At the DFT-LDA level, α-NiS (P63/mmc) shows a density of states within about 0.2 eV of the Fermi level of 0.599 states/eV per atom. According to DFT (PBE), HfSnO4 (#12) has an energy of formation of -2.51 eV per atom. At the DFT (PBE) level, SiO2 (#198) shows a lattice constant a of 7.237 Å, a density of 2.106 g/cm³, a mean distance to the nearest neighbour of 1.620 Å and a shortest distance from Si to another atom of 1.615 Å. In experiments on it, a = 7.12 Å (high-cristobalite, high-temperature form). In experiments on SiO2 (hexagonal quartz-like), the density is 2.65 g/cm³. At the revTPSS level, Cs2HfPCl (#187) shows a calculated band gap of 0.00 eV. At the rev-vdW-DF2 level, Ge4SSe2Te (#6) (Pm order with 67% unlike pairs) shows an energy relative to the Pm order with 22% unlike pairs of 0.756 meV/atom. According to DFT-LDA, Na2MgSe2 (Ibam) has an energy of formation of -1.09 eV per atom. At the r²SCAN+D4 level, Cd2InAlO5 (#194) (on the lattice of Zn2InAlO5) shows a calculated band gap of 1.26 eV. According to DFT (PBEsol), Ga2AlN3 (P63mc) has a bulk modulus of 193 GPa. At the PET-OMat-S (machine-learned potential) level, CeAgCuGe2 (#119) (+1% biaxial strain in the (001) plane, other dimensions held) shows an energy relative to the unstrained cell of 2.085 meV/atom and a mean in-plane stress, positive in tension of 1.702 GPa. At the MACE-MPA-0 (machine-learned potential) level, MgAgZn2 (#225) shows an energy of formation of -0.07 eV per atom. At the DFT (PBE) level, AlN (on the lattice of WN) shows a mean distance to the nearest neighbour of 1.778 Å and a mean distance from the Al site to its 4 nearest neighbours of 1.999 Å. At the SevenNet-l3i5 (machine-learned potential) level, SiTiN2F2 (#65) (remark: doubtful: it includes the strain energy of another functional's geometry) shows an energy of formation of -1.71 eV per atom.